a-InGaZnO4 surface at a coverage of 6.9 OH/nm², gain peak (mostly the Si-H stretch of SiH2 bonded to two O; the lower in wavenumber of 2 such) in the infrared difference spectrum (after less before, reacting groups only, field normal to the surface, 20 cm-1 line width) of the step O-H* + O-SiH3* → (O)2SiH2* + H2 (earlier: SiH3(NiPr2) binds at O-H and loses NiPr2 as HNiPr2), in-plane cell area of 1.2 nm² by r²SCAN+rVV10 (remark: not checked against measurements; one small patch, and a learned potential made the glass; the product may have lower forms) => IR intensity increase ΔI per cell, as one line of the same peak height 13 km/mol
single Pt adatom at an A step (with a square microfacet) of Zr(0001) by DFT (PBEsol) => d_NN(Zr) at the step foot 2.62 Å, magnitude of the Hirshfeld spin moment at the step's foot 0.00 μ_B
gas-phase ligand exchange NiH(tmeda)Cl + AlH3 → NiH2(tmeda) + AlH2Cl, tmeda: tetramethylethylenediamine by PW6B95-D3(BJ)//ωB97X-D3(BJ) (remark: not checked against measurements; a ground state's spin is unsure) => singlet TS enthalpy at 298 K with respect to the isolated reactants (step 2 of 2) -143.0 kJ mol⁻¹
Mn diffusion along the Σ17 (410)[001] symmetric tilt grain boundary in fcc Cu by DFT (r2SCAN) (remark: this method missed its lab check) => E_segr vs the solute in its ground-state site in bulk Cu (<0 = bound) -0.58 eV
Si(100)-(2×1) with coadsorbed OH and H (one pair per dimer, all OH along one edge of the dimer row), band of the Mo-O stretch of O bonded to Mo and Si (mixed with the Si-O stretch of O bonded to Mo and Si; one mode per cell) at the reacting site before the step O-H* + O-MoO2Cl* → (O)2MoO2* + HCl (earlier: MoO2Cl2 binds at O-H and loses Cl as HCl), in-plane cell area of 1.2 nm² by r²SCAN+rVV10 => mean bond distance of the stretching bonds 1.836 Å, Cartesian interatomic force constant along the bond 25.1 eV/Å², relative weight of the specified vibration in the band 46 %
α-cristobalite SiO2(101) surface with 4.9 single silanol groups per nm², band of the bend of OH bonded to Hf and Si (mixed with the Si-O stretch of O bonded to Hf and Si; 2 modes per cell) at the reacting site after the step O-HfBr3* + NH3 → O-HfBr2(NH2)* + HBr (earlier: HfBr4 binds at O-H and loses Br as HBr), in-plane cell area of 1.6 nm² by DFT (PBEsol) (remark: not checked against measurements; another conformer than in r2SCAN+rVV10; the product may have lower forms) => absolute IR intensity A per cell (E-field perpendicular to the surface) 520 km/mol
Ni (Fm-3m), interstitial I, ferromagnetic, most stable site, I taken from HI with release of H2 by r²SCAN on rescaled RPBE geometries (remark: not checked against measurements; the lowest interstitial has a host atom off its site, which may take a high barrier to reach; in the undisturbed crystal it would dissolve less, bind to vacancies more strongly and perhaps move faster; the small cell strains the interstitial, raising its energy; this functional tends to overestimate metals' moments) => heat of solution without zero-point correction 7.83 eV, solution energy including RPBE zero-point energy 7.85 eV
Si4O5N2/Si(001) stack, Si atom (bonded to 3 O at 1.59 to 1.62 Å and 1 N at 1.70 Å; bonded to the added O; 1.1 Å into the amorphous Si4O5N2 from the interface) at interstitial O (charge 0; 0.5 Å into the Si from the interface) in a stack by HSE06 ΔSCF (remark: atoms' shifts narrowly missed their lab check; one small model of the interface; the frozen core made Si's shifts 12% too large in test molecules; includes this model's interface dipole) => Si 2p core-level shift relative to the mean binding energy inside defect-free Si 2.73 eV
monoclinic zirconium oxide (P21/c), oxygen vacancies, 3-fold O site, q = +2, 1e20 cm⁻³ defects, no phonon-carrier scattering, isotropic average by HSE06 (partly with r²SCAN force constants) + T-matrix and Boltzmann transport (remark: the same calculation in r2SCAN missed its lab check on dopants that give free carriers; the defect's scattering is probably a little low; the host's anharmonic force constants fit less well than usual; a lower structure may have been missed; this charge state may not be the stable one) => lattice thermal conductivity suppression (1 − κ_L/κ_L,0) at room temperature 17 %, increase in inverse thermal conductivity at room temperature 19 m K/kW
clean Cu2O(111) slab, Si atom (bonded to 3 C and Cl) of intact adsorbed SiMe3Cl, adsorption density 0.81 nm⁻² by r²SCAN ΔSCF on r²SCAN+rVV10 geometries (remark: its lab check passed, but had no case like this; another termination may be more stable; the surface is metastable, as it has a lower form; includes a rearrangement of the slab; at best metastable, as a reacted form is lower; less sure, as electrons probably drifted into a level that the hole pulls down) => Si 2p3/2 core-level binding energy (CLBE, from the surface's pre-adsorption vacuum level, aligned to one measured peak) 106.90 eV
W(110), with half a layer of O in threefold hollows (2×1), after adsorbing 10.6 Cl per nm², reaction 1/2 Cl2(g) → Cl(surface), 1.13 nm² cell by r²SCAN+rVV10 (remark: this method missed its lab check; a rebuilt layer, which a real surface needn't reach) => average ΔE of reaction over the coverage range from zero to the present coverage -1.76 eV, mean reaction energy between 7.1 nm⁻² and this coverage -0.90 eV
NH3* → NH2* + H* on Rh(111) at an hfac precoverage of 1.3 nm⁻², 1.57 nm² cell, hfac: hexafluoroacetylacetonate by r²SCAN+rVV10//rev-vdW-DF2 (remark: not checked against measurements; the slab's lower magnetic state isn't used) => ΔE of reaction with adsorbates at infinite separation 0.39 eV